Calculations on a full inhibitor layer of aniline (bound by aniline + OH* → C6H6N* + H2O) on GaN(0001), with OH on three in four of the top Ga atoms and H2O on the rest (1.05 nm² cell, 2.9 molecules per nm²) with r2SCAN+rVV10 (remark: sensitive to the site; some protons have moved; the slab has a lower form; this layer may not form) yield a mean length of the N-Ga bonds to the surface of 2.09 Å, a mean Bader charge of a molecule's largest adsorbed fragment of 0.14 e and a change in the cell's dipole moment from the uninhibited surface (positive if its positive end points outward) of 0.29 e Å.